Calculated properties

HSE06-D3(BJ)//r²SCAN+rVV10 predicts that the etch step (*N)2(*NH)SiF + HF(g) → (*N)(*NH)SiF2 + *NH (HF breaking the Si-N back bond (to *N), with a neighbouring group of the surface as the proton's relay) on amorphous Si3N4 with 4.3 NH2 and 4.3 NH per nm² (at the Si that starts bonded to F at 1.61, N at 1.70, N at 1.78 and N at 1.82 Å, whose 1.82 Å bond breaks, 1.16 nm² cell) (remark: one patch of a glass that a learned potential made; one site of one small amorphous model; the surface is metastable, as it has a lower form) has a computed Eg of the thin slab before reaction, surface states included of 4.55 eV, an energy of the highest occupied state of the initial slab, referenced to vacuum of -5.40 eV and a position of the slab's lowest empty level prior to reaction, with the vacuum level set to zero of -0.85 eV.
rev-vdW-DF2 predicts that an adlayer of PtCp on Pt(111) (lateral cell area: 1.69 nm²) has an eΦ at an adsorbate coverage of 0.6 per nm² of 4.87 eV, an average QTAIM (Bader) charge per adsorbate at 0.6 nm⁻² of 0.42 e, an eΦ at an adsorbate coverage of 1.2 per nm² of 4.30 eV, an average QTAIM (Bader) charge per adsorbate at 1.2 nm⁻² of 0.33 e, an eΦ at an adsorbate coverage of 2.4 per nm² of 3.86 eV and an average QTAIM (Bader) charge per adsorbate at 2.4 nm⁻² of 0.11 e.
DFT-PBEsol predicts that the band of the bend of OH bonded to Si (one mode per cell) at the reacting site before the step O-H* + (O)2HfCl2* → (O)3HfCl* + HCl (earlier: HfCl4 binds at O-H and loses Cl as HCl, then the grafted group loses Cl as HCl to another O-H) on a-SiO₂ (4.1 OH/nm²) (A_cell = 1.5 nm²) (remark: such values missed their lab check in r2SCAN+rVV10; one small patch, and a learned potential made the glass) has a harmonic frequency of 887 cm⁻¹.
RPBE//rev-vdW-DF2 gives CH₃CH₂OH* → CH₂CH₂OH* + H* on Mo(110), 1.1 C6H5CH3 per nm² precoverage (lateral cell area: 1.75 nm²) (remark: the clean surface's cell may differ in width) a ΔEa,app (covered − clean), with gas-phase reference states of 0.12 eV.
HSE06 ΔSCF on r²SCAN+rVV10 geometries gives a C atom (bonded to 3 H and Si, and to Hf of the surface) of intact adsorbed SiMe3(NHSiMe3) on fluorine-terminated m-HfO₂(001) with a bridging F density of 7.6 nm⁻² (at a coverage of 0.95/nm²) (remark: its lab check passed, but had no case like this; one of several forms of this termination; the surface is metastable, as it has a lower form) a binding energy Eb of the carbon 1s level with respect to the vacuum level of the surface without adsorbates (calibrated to one measured line) of 289.61 eV.
LDA on r²SCAN+rVV10 geometries gives a shorted capacitor of polar (Pca21) ZrO2 (001) on Ti-ended TiN(111) and under Mo(110) (8 cation planes thick, rock-salt TiN and bcc Mo strained to fit the film, abrupt single-domain model, polarization counted from cubic fluorite, at the top electrode) (remark: the same calculation in r2SCAN+rVV10 missed its lab check; a band edge is near the Fermi level in r2SCAN+rVV10, so carriers may spill into the film; electrons in the film probably pin an interface's barrier; includes any change in the interface's bonding) a ΔΦB for electrons (P away from electrode − P toward electrode) of -0.16 eV.
DFT-HSE06 gives N on O's site in amorphous In-Ga-Zn oxide (In:Ga:Zn = 4:1:1) (at an O site originally bonded to In at 2.04 Å, In at 2.09 Å, In at 2.12 Å) (remark: a learned potential made the glass; not checked against measurements, and a related check on crystals missed; a single hole may be bound too weakly; one site in one model) an effective U parameter (correlation energy) of 0.13 eV.
DFT-r2SCAN predicts that a Ga atom (neighbours O at 1.84, 1.85, 1.88 and 1.90 Å; nearest metal Ga at 3.08 Å; 4.25 Å from the defect) at an O vacancy holding one H (charge 0; as H on metal; the missing O was bonded to 2 Ga and 2 Zn; nearest metals Zn at 1.8 Å, Ga at 1.9 Å, Ga at 2.0 Å, Zn at 2.2 Å and Ga at 3.3 Å) in non-crystalline Ga-Zn oxide of metal composition Ga:Zn = 5:1 (remark: a learned potential made the glass; it may ionize in a larger cell; this form is never the stable one in HSE06) has a s-channel spin population in the atom's projector augmented-wave sphere of 0.006 electrons, a p-electron spin moment of the atom within its PAW sphere of 0.003 electrons and a d contribution to the atomic spin moment inside the PAW sphere of 0.001 electrons.
DFT-HSE06 predicts that tetragonal (P42/nmc) Hf0.5Zr0.5O2 with Ge on 3.12% of the cation sites and Ce on 3.12% of the cation sites (stress-free, one quasi-random Hf15Zr15GeCeO64 cell) (remark: not checked against measurements) has a min(apc, bpc, cpc) of 5.073 angstrom, a middle pseudocubic lattice parameter of 5.075 angstrom and a longest pseudocubic lattice constant of 5.207 angstrom.
BEEF-vdW on rescaled rev-vdW-DF2 geometries gives Sn substituted for one N atom 4.3 Å below the TiN(100) surface (remark: the same calculation in rev-vdW-DF2 missed its lab check on pure metals) a substitution energy (Sn taken from solid α-Sn, N returned to gaseous NH3 minus 3/2 H2) of 10.70 eV.
PBEsol ΔSCF on r²SCAN+rVV10 geometries gives a C atom (in C2H2; bonded to H and C, and to Si of the surface) of reacted C2H2 (turned into C2H2Cl (with Cl from the slab, on Si)) on Si(100)-(2×1), with one Cl on each dimer atom (coverage 0.85 per nm²) (remark: other products may be lower) a binding energy Eb of the carbon 1s level with respect to the vacuum level of the surface without adsorbates (calibrated to one measured line) of 289.19 eV.
DFT-r2SCAN gives Si-site-doped SiGe (F-43m) with 7.3×10²⁰ Mn atoms per cm³ (3.12% of that sublattice) (chemically ordered alloy, periodic neutral impurities, r2SCAN lattice of the undoped host, spin-orbit coupling neglected) (remark: not checked against measurements; its carriers are neither clearly free nor bound; the valence band edge is ill-defined) a computed ⟨E⟩ − Ev of the majority-spin impurity band in the bandgap of 0.31 eV, a computed in-gap impurity band minimum above the VBM (majority spin) of 0.09 eV, a computed energy from the top of the valence band to the top of the majority-spin impurity band within the bandgap of 0.59 eV, an in-gap impurity band filling (majority spin) of 4 %, a fraction of the majority-spin in-gap impurity band localized on Mn of 20 % and a projection of the spin-up (majority) in-gap impurity band onto the atoms adjacent to Mn of 29 %.
r²SCAN+rVV10 with HSE06 band edges predicts that Pb on Mo's site in 2H-MoSe2 in P63/mmc (remark: spin-orbit coupling matters here, and is left out) has an ε(0/-1) − Ev of 0.55 eV, an Ec − ε(0/-1) of 0.84 eV, an ε(-1/-2) − Ev of 0.98 eV and an Ec − ε(-1/-2) of 0.42 eV.
RPBE//rev-vdW-DF2 gives CoCl₂* on Al/Co-terminated CoAl(110) precovered with 3.3 CH₃CH(CH₂)CH₃/nm² (lateral cell area: 0.91 nm²) (remark: the same calculation in rev-vdW-DF2 missed its lab check on clean surfaces; it may split as it lands) a ΔΔE_ads vs. clean surface (positive = weaker binding) of 0.29 eV.
DFT-HSE06 gives a Pᵢ center in cubic La₂O₃ (remark: a lower state may be missing; r2SCAN misplaces the host's 4f levels; an unsure finite-size correction; the host's gap may be too narrow; this method missed its lab check) an ε(+5/+3) − Ev of 2.60 eV and an Ec − ε(+5/+3) of 2.35 eV.
a mean-field microkinetic model on r²SCAN+rVV10//rev-vdW-DF2 (worse than guessing on published processes) gives thermal ALD of TiSi₂ on silicon-terminated TiSi₂(111) (C54 structure) with Ti(N(CH₃)₂)4 as the titanium precursor followed by Si₃H₈ as the co-reactant (doses: 10 Pa for 2 s then 100 Pa for 10 s, with 5 s purges) (remark: this model missed its lab check; growth from the precursor alone may be false; the model has no sink for the precursor's carbon, so any that stays limits growth; saturation is unsure, as dense layers rebuild the surface; no growth of TiSi2, with solid SiC favoured; that may be false, as this functional puts deposition too far uphill; the precursor alone deposits more if its residues can form a compound) a net number of Ti atoms deposited per unit area per cycle at 300 °C of 0.00 atoms/nm², a net number of Si atoms deposited per unit area per cycle at 400 °C of 0.00 atoms/nm² and a net number of Ti atoms deposited per unit area per cycle at 400 °C of 0.00 atoms/nm².
DFT-r2SCAN gives substitutionally Hf-doped MgZnO₂ (Pmc21), Hf_Zn on 3.12% of the Zn sites, 6.6×10²⁰ cm⁻³ (chemically ordered alloy, periodic neutral impurities, r2SCAN lattice of the undoped host, spin-orbit coupling neglected) (remark: not checked against measurements) a mean energy of the Hf d level in the conduction band relative to the VBM of 5.96 eV, a bottom of the Hf d level in the conduction band, measured from the valence band maximum of 5.63 eV, an upper limit of the conduction-band Hf d level above the valence band maximum (VBM) of 6.45 eV, a Hf d-level occupancy (level in the CB) of 0.0 % and a Hf character of the Hf d level in the conduction band of 39 %.
G0W0@ωB97X-D3(BJ)//ωB97X-D3(BJ) gives gaseous C6F14 (name: perfluorohexane) (remark: not checked against measurements) an electron binding energy of occupied level 25, numbered downward from the highest with degenerate levels taken together of 40.8 eV.
RPBE ΔSCF on r²SCAN+rVV10 geometries predicts that a C atom (in C12H30N4W; bonded to 3 H and N; one of 4 alike) of reacted W(NtBu)2(NMe2)2 (split into C10H24N3W (on N and Ta) and C2H6N (on Ta)) on clean cubic TaN(100) in a distorted geometry (at a coverage of 0.65/nm²) (remark: not checked against measurements; the thin slab distorts; the surface is metastable, as it has a lower form; the slab is probably too thin, so it may be 0.4 eV off; other products may be lower) has a core-level C 1s binding-energy shift (relative to C bonded to 3 H and N in gaseous W(NtBu)2(NMe2)2, after adding the adsorbate-free surface's work function) of -1.79 eV.
binary-encounter-Bethe (BEB) theory on G0W0 levels//ωB97X-D3(BJ) gives gaseous ReO3 (name: rhenium trioxide) (remark: not checked against measurements) a ⟨σ_ion v⟩ for Maxwellian electrons at kT_e = 2 eV of 8.8e-17 m³/s, a ⟨σ_ion v⟩ for Maxwellian electrons at kT_e = 3 eV of 9.9e-16 m³/s, a ⟨σ_ion v⟩ for Maxwellian electrons at kT_e = 5 eV of 8.2e-15 m³/s and a ⟨σ_ion v⟩ for Maxwellian electrons at kT_e = 10 eV of 5.1e-14 m³/s.
PBE0-D3(BJ)/SMD//B3LYP-D4 gives HF₂⁻/NH₄⁺ attack on the Si–O bond of Si(NH₂)(OH)₂–OSiH₃ (SiON cluster model) in water (associative mechanism, 3 additional explicit waters, preformed etchant complex at 1 mol/L) (remark: this method missed its lab check) a G_rel of the product complex (25 °C, reference: infinitely separated reactants) of -20.8 kJ mol⁻¹.
binary-encounter-Bethe (BEB) theory on G0W0 levels//ωB97X-D3(BJ) gives gaseous Zn(iPr) (name: isopropylzinc) (remark: not checked against measurements) an electron energy at the peak of the ionisation cross section of 74 eV.
DFT-PBEsol gives polar orthorhombic (Pca21) ZrO₂ with Al on 12.5% of the cation sites and compensating vacancies on 3.12% of the O sites ((111)-oriented film at 0% biaxial strain, single Zr₂₈Al₄O₆₂ special quasirandom structure) (remark: not checked against measurements; the polar phase is strongly distorted) a unit-cell dimension a of 5.232 angstrom, a unit-cell parameter b of 4.994 angstrom and a c-axis lattice parameter of 5.070 angstrom.
HSE06 at r²SCAN's lattice gives the C_Si-N_C associate in zinc blende CSi (3C polytype, charge 0, C3v symmetry, local vibrational mode: the only one, mostly of atoms other than the defect's C and N, 2-fold degenerate, in a phonon gap) (remark: its lab check passed, but had no case like this) a harmonic vibrational frequency of 724 cm⁻¹.
RPBE gives Zn5/Ti(0001) (adsorbed without reacting with the surface) (remark: the same calculation in r2SCAN+rVV10 missed its lab check; a larger cell may hold a lower, longer shape; the slab's magnetism may be an artefact; the heaped form may be barely stable, or a saddle) a relative energy of the upright or heaped isomer with respect to the flat-lying isomer of 0.95 eV.
HSE06-D3//r²SCAN+rVV10 predicts that NF₃/GaN(0001) with NH₂ and NH₃ on the top-layer Ga atoms in a 3:1 ratio (0.95 intact molecules per nm²) (remark: not checked against measurements; the slab has an unscreened polarization field) has an adsorption energy E_ads (negative = exothermic) of -0.12 eV.
RPBE//rev-vdW-DF2 predicts that the reaction Rh(EtCp)(chd)* → Rh(cyclo[CH2CHCHCHCHCH])(EtCp)* + H* on Rh(111) precovered with 10.2 H per nm² (1.57 nm² cell, chd: 1,3-cyclohexadiene) has a ΔEa,app (covered − clean), with gas-phase reference states of 0.19 eV.
HSE06 ΔSCF on r²SCAN geometries gives an Au_Ti center in rutile (O₂Ti) (charge +1, atom: Au with 6 O at 1.98 to 2.00 Å, part of the defect) (remark: such values missed their lab check, which had only other elements; the frozen core may make Au's shifts too large) an Au 4f BE shift referenced to the gold-on-titanium defect with charge -3 of 6.63 eV.
CCSD(T)//ωB97X-D3(BJ) predicts that the gas-phase ion-pair formation e⁻ + HfF(NMe2) → HfF⁻ + NMe2⁺ (rearranged) + e⁻ (remark: not checked against measurements) has a 0 K thermochemical threshold energy of 9.61 eV.
TASK predicts that V_Ge near the SiO₂/Si₀.₇₅Ge₀.₂₅(110) interface with Si₀.₇₅Ge₀.₂₅ coherently strained to Si (4.6 Å into the Si₀.₇₅Ge₀.₂₅ from interface 2, site bonded to 4 Si) (remark: one site in one model; shallow levels aren't counted; the defect moves or rebonds away from this site) has an equilibrium trap charge state with the Fermi level at Ev of Si₀.₇₅Ge₀.₂₅ of 1 e and a stable defect charge state at EF = EC of Si₀.₇₅Ge₀.₂₅ of -2 e.
LAK with a full core hole on r²SCAN geometries gives an O atom (neighbours Ga at 1.86 Å (which has 4 O), Ga at 1.86 Å (4 O), Ga at 1.89 Å (4 O)) in amorphous Ga-Zn oxide (Ga:Zn = 1:1) (defect-free, quenched sample 1, 1 eV broadening, energy scale calibrated to ZnO's measured peak) (remark: not checked against measurements; a learned potential made the glass) a X-ray absorption cross-section σ at O K-edge peak 1 of 3 of 1.14 Mb, an O K-edge absorption cross section at the 2nd of 3 peaks of 1.10 Mb and an O K-edge XANES intensity at the top of peak 3 of 3 (as a cross section) of 0.41 Mb.
PBEsol on r²SCAN+rVV10 geometries predicts that a shorted capacitor of polar (Pca21) Hf0.5Zr0.5O2 (001) between Ti-ended TiC(111) electrodes (8 cation planes thick, ordered alloy, rock-salt TiC strained to fit the film, abrupt single-domain model, polarization counted from cubic fluorite) (remark: not checked against measurements; the film became distorted at an interface) has a through-thickness electric field in the film (positive along P, negative against it) of -2.4 MV/cm.